Calculated properties

amorphous Fe89Ta11 by r2SCAN (remark: a learned potential made the glass; some cells are partly ordered) => density ρ 9.11 g/cm³
66ZrO2–24MgO–10HfO2 glass (mol%) by r2SCAN+rVV10 (remark: a learned potential made the glass) => density ρ 5.528 g/cm³, elastic modulus 132.712 GPa, mean number of nearest neighbours around a cation 6.115, average bond length 2.108 angstrom, formation energy E_f -3.537 eV/atom
amorphous As27Ge12Sb5Se56 by a learned potential => density ρ 4.266 g/cm³, atomic density 32.414 atoms/nm³, ⟨r⟩ 2.580
Si0.63B0.37O1.507N0.205 glass by r2SCAN+rVV10 (remark: a learned potential made the glass) => density ρ 2.153 g/cm³, elastic modulus 57.635 GPa, mean number of nearest neighbours around a cation 3.613, average bond length 1.560 angstrom, formation energy E_f -2.549 eV/atom
amorphous Sb34As22Se44 by r2SCAN+rVV10 (remark: a learned potential made the glass) => density ρ 5.158 g/cm³, elastic modulus 20.595 GPa, ⟨CN⟩ 2.653, average bond length 2.618 angstrom, formation energy E_f -0.078 eV/atom
91.9ZrO2–4.9Ta2O5–3.2La2O3 glass (mol%) by r2SCAN+rVV10 (remark: a learned potential made the glass) => density ρ 5.81 g/cm³
amorphous Si90Li10 oxide by r2SCAN+rVV10 (remark: a learned potential made the glass) => density ρ 2.285 g/cm³, elastic modulus 66.378 GPa, mean number of nearest neighbours around a cation 3.962, average bond length 1.652 angstrom, formation energy E_f -2.949 eV/atom
Si0.66Zr0.19Mg0.15O1.023N0.551 glass by r2SCAN+rVV10 (remark: a learned potential made the glass) => density ρ 3.35 g/cm³
SiO0.364N1.091 glass by r2SCAN+rVV10 (remark: a learned potential made the glass) => density ρ 2.91 g/cm³
amorphous Si91Al9 oxynitride with 47% N by r2SCAN+rVV10 (remark: a learned potential made the glass) => density ρ 2.748 g/cm³, elastic modulus 152.428 GPa, mean number of nearest neighbours around a cation 4.009, average bond length 1.700 angstrom, formation energy E_f -1.980 eV/atom
45.3TiO2–26.5WO3–10.5Nb2O5–17.7ZnO glass (mol%) by r2SCAN+rVV10 (remark: a learned potential made the glass) => density ρ 5.008 g/cm³, elastic modulus 73.661 GPa, mean number of nearest neighbours around a cation 5.189, average bond length 1.916 angstrom, formation energy E_f -2.705 eV/atom
non-crystalline Co50Ti50 by r2SCAN (remark: a learned potential made the glass) => density ρ 6.64 g/cm³
Si0.81Zr0.19O0.545N0.97 glass by r2SCAN+rVV10 (remark: a learned potential made the glass) => density ρ 3.380 g/cm³, elastic modulus 167.821 GPa, mean number of nearest neighbours around a cation 4.299, average bond length 1.823 angstrom, formation energy E_f -1.799 eV/atom
Al0.43Si0.38Zr0.1B0.09O1.353N0.258 glass by r2SCAN+rVV10 (remark: a learned potential made the glass) => density ρ 3.04 g/cm³
amorphous As27Te29S27Se17 by r2SCAN+rVV10 (remark: a learned potential made the glass) => density ρ 4.40 g/cm³
amorphous Al38La34Hf28 oxynitride with 9% N by r2SCAN+rVV10 (remark: a learned potential made the glass) => density ρ 6.220 g/cm³, elastic modulus 108.980 GPa, mean number of nearest neighbours around a cation 5.652, average bond length 2.184 angstrom, formation energy E_f -3.369 eV/atom
77.4SiO2–7.5B2O3–15.1MgO glass (mol%) by r2SCAN+rVV10 (remark: a learned potential made the glass) => density ρ 2.320 g/cm³, elastic modulus 65.763 GPa, mean number of nearest neighbours around a cation 3.935, average bond length 1.652 angstrom, formation energy E_f -2.904 eV/atom
67In2O3–33Ga2O3 glass (mol%) by r2SCAN+rVV10 (remark: a learned potential made the glass) => density ρ 6.36 g/cm³
93SiO2–7TiO2 glass (mol%) by r2SCAN+rVV10 (remark: a learned potential made the glass) => density ρ 2.231 g/cm³, elastic modulus 66.300 GPa, mean number of nearest neighbours around a cation 4.030, average bond length 1.635 angstrom, formation energy E_f -2.991 eV/atom
amorphous Ge24As10Te58Se8 by r2SCAN+rVV10 (remark: a learned potential made the glass) => density ρ 5.25 g/cm³
80.2ZrO2–15La2O3–4.8Ta2O5 glass (mol%) by r2SCAN+rVV10 (remark: a learned potential made the glass) => density ρ 5.96 g/cm³
amorphous In16Se73S11 by r2SCAN+rVV10 (remark: a learned potential made the glass) => density ρ 4.551 g/cm³, elastic modulus 18.778 GPa, ⟨CN⟩ 2.692, average bond length 2.526 angstrom, formation energy E_f -0.150 eV/atom
Mg0.59Si0.41O1.209N0.134 glass by a learned potential => density ρ 2.786 g/cm³, atomic density 83.513 atoms/nm³, mean cation co-ordination number 4.498
74.3HfO2–14.3Ta2O5–11.4ZrO2 glass (mol%) by r2SCAN+rVV10 (remark: a learned potential made the glass) => density ρ 8.80 g/cm³